Relaxed structures from a DFT study of HI adsorbed on Mo(110) precovered with 3.6 PF3 per nm²

They can include metastable forms and reference structures, such as a clean host or a free molecule. Learned potentials proposed many of the starting structures, and made any amorphous part.

A slab (F12HIMo64P4), relaxed in rev-vdW-DF2 with the first 32 atoms held:
82
Lattice="10.9074 0 0 -3.6358 10.2836 0 0 0 22.5" pbc="T T F"
Mo 0 0 6
Mo 2.727 0 6
Mo 5.454 0 6
Mo 8.181 0 6
Mo -0.909 2.571 6
Mo 1.818 2.571 6
Mo 4.545 2.571 6
Mo 7.272 2.571 6
Mo -1.818 5.142 6
Mo 0.909 5.142 6
Mo 3.636 5.142 6
Mo 6.363 5.142 6
Mo -2.727 7.713 6
Mo 0 7.713 6
Mo 2.727 7.713 6
Mo 5.454 7.713 6
Mo 0.909 1.285 8.226
Mo 3.636 1.285 8.226
Mo 6.363 1.285 8.226
Mo 9.089 1.285 8.226
Mo 0 3.856 8.226
Mo 2.727 3.856 8.226
Mo 5.454 3.856 8.226
Mo 8.181 3.856 8.226
Mo -0.909 6.427 8.226
Mo 1.818 6.427 8.226
Mo 4.545 6.427 8.226
Mo 7.272 6.427 8.226
Mo -1.818 8.998 8.226
Mo 0.909 8.998 8.226
Mo 3.636 8.998 8.226
Mo 6.363 8.998 8.226
Mo 8.188 0.019 10.438
Mo 1.823 2.575 10.431
Mo 2.72 7.709 10.43
Mo 7.264 10.263 10.441
Mo 2.721 0.003 10.477
Mo -0.905 2.568 10.466
Mo 4.523 2.558 10.452
Mo 7.26 2.579 10.479
Mo 0.907 5.139 10.492
Mo 3.635 5.144 10.494
Mo 9.083 5.126 10.454
Mo 6.37 5.157 10.451
Mo -2.714 7.703 10.481
Mo 0.022 7.723 10.455
Mo 5.449 7.713 10.472
Mo 1.823 10.281 10.475
Mo 3.622 1.301 12.601
Mo 6.365 1.267 12.613
Mo 9.078 1.279 12.595
Mo -0.017 3.836 12.599
Mo 8.211 3.831 12.62
Mo 4.558 6.439 12.6
Mo 7.242 6.447 12.621
Mo -1.817 9.016 12.614
Mo 0.924 8.984 12.6
Mo 6.376 9.008 12.599
Mo 0.901 1.265 12.66
Mo 2.746 3.837 12.667
Mo 5.456 3.87 12.662
Mo -0.909 6.406 12.673
Mo 1.807 6.453 12.662
Mo 3.645 9.018 12.655
P 6.158 3.545 14.858
P -1.658 6.73 14.857
P 0.74 1.207 15.008
P 3.746 9.052 15.002
F 7.753 3.644 15.205
I 2.103 5.125 15.156
F 7.645 6.635 15.178
F 5.92 2.186 15.66
F -1.436 8.09 15.661
F 7.992 0.003 15.793
F -0.076 2.325 15.811
F 4.549 7.919 15.809
F -3.527 10.241 15.761
F 2.058 1.316 15.9
H 3.574 5.566 15.857
F 2.41 8.918 15.868
F 5.717 4.508 16.056
F -1.236 5.764 16.051

A slab (F12HIMo64P4), relaxed in rev-vdW-DF2 with the first 32 atoms held:
82
Lattice="10.9074 0 0 -3.6358 10.2836 0 0 0 22.5" pbc="T T F"
Mo 0 0 6
Mo 2.727 0 6
Mo 5.454 0 6
Mo 8.181 0 6
Mo -0.909 2.571 6
Mo 1.818 2.571 6
Mo 4.545 2.571 6
Mo 7.272 2.571 6
Mo -1.818 5.142 6
Mo 0.909 5.142 6
Mo 3.636 5.142 6
Mo 6.363 5.142 6
Mo -2.727 7.713 6
Mo 0 7.713 6
Mo 2.727 7.713 6
Mo 5.454 7.713 6
Mo 0.909 1.285 8.226
Mo 3.636 1.285 8.226
Mo 6.363 1.285 8.226
Mo 9.089 1.285 8.226
Mo 0 3.856 8.226
Mo 2.727 3.856 8.226
Mo 5.454 3.856 8.226
Mo 8.181 3.856 8.226
Mo -0.909 6.427 8.226
Mo 1.818 6.427 8.226
Mo 4.545 6.427 8.226
Mo 7.272 6.427 8.226
Mo -1.818 8.998 8.226
Mo 0.909 8.998 8.226
Mo 3.636 8.998 8.226
Mo 6.363 8.998 8.226
Mo 8.188 0.019 10.438
Mo 1.823 2.576 10.431
Mo 2.72 7.709 10.43
Mo 7.264 10.263 10.441
Mo 2.721 0.003 10.477
Mo -0.906 2.568 10.466
Mo 4.522 2.558 10.453
Mo 7.26 2.579 10.479
Mo 0.907 5.139 10.491
Mo 3.635 5.143 10.493
Mo 9.083 5.126 10.454
Mo 6.37 5.157 10.451
Mo -2.714 7.703 10.482
Mo 0.022 7.724 10.455
Mo 5.449 7.713 10.472
Mo 1.822 10.282 10.475
Mo 3.623 1.301 12.602
Mo 6.365 1.268 12.613
Mo 9.079 1.279 12.596
Mo -0.017 3.837 12.6
Mo 8.211 3.831 12.62
Mo 4.558 6.439 12.601
Mo 7.242 6.448 12.621
Mo -1.818 9.016 12.614
Mo 0.923 8.985 12.6
Mo 6.376 9.008 12.6
Mo 0.901 1.266 12.659
Mo 2.745 3.838 12.666
Mo 5.456 3.871 12.662
Mo -0.908 6.406 12.673
Mo 1.808 6.453 12.661
Mo 3.647 9.018 12.654
P 6.158 3.549 14.858
P -1.654 6.729 14.857
P 0.762 1.206 15.008
P 3.736 9.074 15.002
F 7.753 3.646 15.205
I 2.106 5.129 15.157
F 7.649 6.631 15.181
F 5.918 2.191 15.662
F -1.432 8.09 15.66
F 7.998 0.024 15.783
F -0.035 2.332 15.819
F 4.518 7.938 15.822
F -3.511 10.246 15.766
F 2.09 1.301 15.889
H 3.579 5.569 15.855
F 2.395 8.97 15.862
F 5.718 4.514 16.055
F -1.229 5.766 16.052

A slab (F12HIMo64P4), relaxed in rev-vdW-DF2 with the first 32 atoms held:
82
Lattice="10.9074 0 0 -3.6358 10.2836 0 0 0 22.5" pbc="T T F"
Mo 0 0 6
Mo 2.727 0 6
Mo 5.454 0 6
Mo 8.181 0 6
Mo -0.909 2.571 6
Mo 1.818 2.571 6
Mo 4.545 2.571 6
Mo 7.272 2.571 6
Mo -1.818 5.142 6
Mo 0.909 5.142 6
Mo 3.636 5.142 6
Mo 6.363 5.142 6
Mo -2.727 7.713 6
Mo 0 7.713 6
Mo 2.727 7.713 6
Mo 5.454 7.713 6
Mo 0.909 1.285 8.226
Mo 3.636 1.285 8.226
Mo 6.363 1.285 8.226
Mo 9.089 1.285 8.226
Mo 0 3.856 8.226
Mo 2.727 3.856 8.226
Mo 5.454 3.856 8.226
Mo 8.181 3.856 8.226
Mo -0.909 6.427 8.226
Mo 1.818 6.427 8.226
Mo 4.545 6.427 8.226
Mo 7.272 6.427 8.226
Mo -1.818 8.998 8.226
Mo 0.909 8.998 8.226
Mo 3.636 8.998 8.226
Mo 6.363 8.998 8.226
Mo 2.736 0.014 10.438
Mo 0.928 5.15 10.445
Mo 3.653 5.141 10.431
Mo 8.172 0.015 10.465
Mo 1.793 2.556 10.459
Mo 4.546 2.576 10.485
Mo 7.268 2.593 10.451
Mo 9.985 2.561 10.465
Mo -1.81 5.136 10.487
Mo 6.362 5.141 10.476
Mo -0.005 7.72 10.473
Mo 2.732 7.712 10.478
Mo 5.452 7.714 10.48
Mo 8.174 7.696 10.45
Mo -3.63 10.282 10.47
Mo 1.811 10.26 10.453
Mo 0.911 1.278 12.613
Mo 3.626 1.253 12.61
Mo 9.103 1.261 12.594
Mo 5.44 3.858 12.636
Mo 8.146 3.855 12.627
Mo -0.883 6.438 12.619
Mo 1.794 6.411 12.577
Mo 4.576 6.41 12.63
Mo 7.285 6.443 12.635
Mo 0.895 8.986 12.609
Mo 6.361 9.029 12.583
Mo 6.351 1.288 12.656
Mo -0.003 3.838 12.686
Mo 2.745 3.857 12.654
Mo -1.84 8.951 12.675
Mo 3.615 8.992 12.667
P -2.487 8.304 14.801
P -0.844 4.023 14.855
P 6.573 1.148 14.992
P 2.984 3.73 14.991
F 8.423 3.969 15.062
F 7.653 6.84 15.068
I 3.904 7.599 15.126
F 7.983 0.757 15.659
F 2.872 2.332 15.746
F 4.355 4.198 15.67
F 7.319 9.106 15.681
F 5.692 0.116 15.833
F -0.659 5.299 15.781
F 6.318 2.393 15.94
H 5.312 8.142 15.895
F -0.552 2.936 15.972
F 2.06 4.545 16.006
F -1.478 8.118 16.018

A slab (F12HIMo64P4), relaxed in rev-vdW-DF2 with the first 32 atoms held:
82
Lattice="10.9074 0 0 -3.6358 10.2836 0 0 0 22.5" pbc="T T F"
Mo 0 0 6
Mo 2.727 0 6
Mo 5.454 0 6
Mo 8.181 0 6
Mo -0.909 2.571 6
Mo 1.818 2.571 6
Mo 4.545 2.571 6
Mo 7.272 2.571 6
Mo -1.818 5.142 6
Mo 0.909 5.142 6
Mo 3.636 5.142 6
Mo 6.363 5.142 6
Mo -2.727 7.713 6
Mo 0 7.713 6
Mo 2.727 7.713 6
Mo 5.454 7.713 6
Mo 0.909 1.285 8.226
Mo 3.636 1.285 8.226
Mo 6.363 1.285 8.226
Mo 9.089 1.285 8.226
Mo 0 3.856 8.226
Mo 2.727 3.856 8.226
Mo 5.454 3.856 8.226
Mo 8.181 3.856 8.226
Mo -0.909 6.427 8.226
Mo 1.818 6.427 8.226
Mo 4.545 6.427 8.226
Mo 7.272 6.427 8.226
Mo -1.818 8.998 8.226
Mo 0.909 8.998 8.226
Mo 3.636 8.998 8.226
Mo 6.363 8.998 8.226
Mo 1.82 2.598 10.447
Mo 7.25 2.555 10.443
Mo 6.383 5.159 10.444
Mo 2.728 7.725 10.439
Mo 7.273 10.269 10.439
Mo 2.722 0.003 10.48
Mo 4.531 2.56 10.457
Mo 9.995 2.569 10.493
Mo 0.905 5.113 10.45
Mo 3.638 5.14 10.487
Mo -1.804 5.154 10.457
Mo 0.005 7.71 10.482
Mo 5.448 7.713 10.47
Mo 8.176 7.718 10.473
Mo 1.82 10.278 10.471
Mo 4.55 10.28 10.473
Mo 0.905 1.286 12.643
Mo 3.66 1.288 12.597
Mo 6.364 1.297 12.609
Mo 9.077 1.299 12.595
Mo 0.025 3.851 12.645
Mo 2.699 3.86 12.643
Mo -0.935 6.425 12.6
Mo 1.824 6.429 12.646
Mo 4.552 6.406 12.595
Mo 7.263 6.417 12.611
Mo -1.81 8.969 12.635
Mo 0.9 9.032 12.633
Mo 3.634 9.025 12.625
Mo 6.363 8.975 12.629
Mo 5.454 3.825 12.678
Mo 8.179 3.889 12.671
P 1.408 0.657 14.822
P 1.255 7.041 14.815
P 8.809 3.726 14.912
P 4.775 4.029 14.904
F 1.049 8.644 15.148
I 5.016 8.825 15.125
F -1.954 9.337 15.127
F -0.521 3.782 15.302
F 3.187 3.933 15.256
F -0.128 6.611 15.506
F 2.718 1.137 15.604
H 8.693 0.073 15.844
F 8.486 2.44 15.811
F 5.036 5.342 15.776
F 5.232 2.997 16.023
F 8.352 4.793 15.998
F 0.414 0.825 16.061
F 2.162 6.779 16.098

A slab (F12HIMo64P4), relaxed in rev-vdW-DF2 with the first 32 atoms held:
82
Lattice="10.9074 0 0 -3.6358 10.2836 0 0 0 22.5" pbc="T T F"
Mo 0 0 6
Mo 2.727 0 6
Mo 5.454 0 6
Mo 8.181 0 6
Mo -0.909 2.571 6
Mo 1.818 2.571 6
Mo 4.545 2.571 6
Mo 7.272 2.571 6
Mo -1.818 5.142 6
Mo 0.909 5.142 6
Mo 3.636 5.142 6
Mo 6.363 5.142 6
Mo -2.727 7.713 6
Mo 0 7.713 6
Mo 2.727 7.713 6
Mo 5.454 7.713 6
Mo 0.909 1.285 8.226
Mo 3.636 1.285 8.226
Mo 6.363 1.285 8.226
Mo 9.089 1.285 8.226
Mo 0 3.856 8.226
Mo 2.727 3.856 8.226
Mo 5.454 3.856 8.226
Mo 8.181 3.856 8.226
Mo -0.909 6.427 8.226
Mo 1.818 6.427 8.226
Mo 4.545 6.427 8.226
Mo 7.272 6.427 8.226
Mo -1.818 8.998 8.226
Mo 0.909 8.998 8.226
Mo 3.636 8.998 8.226
Mo 6.363 8.998 8.226
Mo 8.188 0.019 10.438
Mo 1.823 2.575 10.431
Mo 2.72 7.709 10.43
Mo 7.264 10.263 10.441
Mo 2.721 0.003 10.477
Mo -0.905 2.568 10.466
Mo 4.523 2.557 10.452
Mo 7.26 2.579 10.479
Mo 0.907 5.139 10.492
Mo 3.635 5.144 10.494
Mo 9.083 5.126 10.454
Mo 6.371 5.157 10.451
Mo -2.714 7.703 10.481
Mo 0.022 7.723 10.455
Mo 5.449 7.713 10.472
Mo 1.823 10.281 10.475
Mo 3.622 1.301 12.601
Mo 6.365 1.266 12.613
Mo 9.078 1.279 12.595
Mo -0.017 3.836 12.599
Mo 8.211 3.831 12.62
Mo 4.558 6.438 12.6
Mo 7.242 6.447 12.621
Mo -1.817 9.016 12.614
Mo 0.924 8.984 12.6
Mo 6.377 9.008 12.599
Mo 0.901 1.265 12.66
Mo 2.746 3.837 12.667
Mo 5.455 3.87 12.662
Mo -0.909 6.406 12.673
Mo 1.807 6.452 12.661
Mo 3.645 9.018 12.655
P 6.16 3.541 14.857
P -1.658 6.729 14.857
P 0.748 1.209 15.008
P 3.755 9.04 15.002
F 7.755 3.645 15.203
I 2.102 5.124 15.156
F 7.646 6.634 15.179
F 5.929 2.178 15.654
F -1.436 8.09 15.661
F -0.065 2.328 15.813
F 4.562 7.904 15.801
F -3.517 10.244 15.765
F 4.365 10.271 15.797
F 2.07 1.32 15.896
H 3.574 5.561 15.857
F 2.422 8.9 15.872
F 5.716 4.498 16.058
F -1.235 5.765 16.051
